Calculated properties

formula, space group, case, theory, remark, result
Zr4AlFe15Au4, R3m, -, mTASK, -, D(E) averaged from about 0.4 eV below to about 0.4 eV above EF 0.650 states/eV per atom; spin polarisation of the electronic states near the Fermi level -37.49 %; maximum atom-resolved spin moment 2.805 μB
Ta2Nb5, C2/m, -, r²SCAN, -, D(E) averaged from about 0.4 eV below to about 0.4 eV above EF 1.303 states/eV per atom
PdTe, R-3m, "neutral H interstitial, 28-atom cell", mBEEF, -, D(E) averaged from about 0.4 eV below to about 0.4 eV above EF 0.477 states/eV per atom
Zr-Nb-Pt compound Zr2NbPt9, No. 123, -, optPBE-vdW, "doubtful: the average over energy may be far from the value at the Fermi level itself, and can even change the other way", D(E) averaged from about 0.4 eV below to about 0.4 eV above EF 0.703 states/eV per atom
TaTi5O12 (tantalum titanium oxide), No. 12, "substitutional sulfur on the oxygen site (S_O) (site 2 of 5), site fraction 1/24", BEEF-vdW, -, D(E) averaged from about 0.4 eV below to about 0.4 eV above EF 0.507 states/eV per atom
BaCu3O4, Cmmm, "Al substituting for Cu (site 2 of 2), 1 in 12", GGA-PBEsol, -, D(E) averaged from about 0.4 eV below to about 0.4 eV above EF 0.306 states/eV per atom; spin polarisation of the electronic states near the Fermi level -2.59 %; maximum atom-resolved spin moment 0.291 μB
delta′-dititanium nitride, -, "substitutional niobium on the titanium site (Nb_Ti), site fraction 1/20", GGA-PBEsol, -, D(E) averaged from about 0.4 eV below to about 0.4 eV above EF 0.476 states/eV per atom
Hf-Zr-Sn compound HfZrSn, No. 62, "neutral antisite hafnium on the tin sublattice (Hf_Sn), supercell of 24 atoms", OFR2, -, D(E) averaged from about 0.4 eV below to about 0.4 eV above EF 0.828 states/eV per atom
LaPdNi3B (lanthanum palladium nickel boride), No. 191, -, WC, -, D(E) averaged from about 0.4 eV below to about 0.4 eV above EF 0.462 states/eV per atom
Au4In, C2/m, -, r2SCAN+SOC, -, D(E) averaged from about 0.4 eV below to about 0.4 eV above EF 0.291 states/eV per atom
Mg-Au compound Mg3Au, No. 185, "substitutional indium on the gold site (In_Au), site fraction 1/6", LDA, -, D(E) averaged from about 0.4 eV below to about 0.4 eV above EF 0.276 states/eV per atom
CaMg3Zn8, Cm, "Al substituting for Mg (next to 3 Ca, 1 Mg and 12 Zn), 1 in 9", HSE, -, D(E) averaged from about 0.4 eV below to about 0.4 eV above EF 0.268 states/eV per atom
Nb-Ni compound Nb3Ni2, No. 139, -, AM05, -, D(E) averaged from about 0.4 eV below to about 0.4 eV above EF 0.994 states/eV per atom
Mg-Pd compound Mg4Pd3, No. 148, -, LDA, doubtful, D(E) averaged from about 0.4 eV below to about 0.4 eV above EF 0.391 states/eV per atom
Ti-Ir-Al compound TiIrAl5, No. 123, "neutral antisite titanium on the aluminum sublattice (Ti_Al) (11-fold site), supercell of 28 atoms", TPSS, -, D(E) averaged from about 0.4 eV below to about 0.4 eV above EF 0.457 states/eV per atom
Ti-Co-Pd-Ga compound TiCoPdGa, No. 119, "substitutional lead on the gallium site (Pb_Ga), site fraction 1/8", HISS, -, D(E) averaged from about 0.4 eV below to about 0.4 eV above EF 0.302 states/eV per atom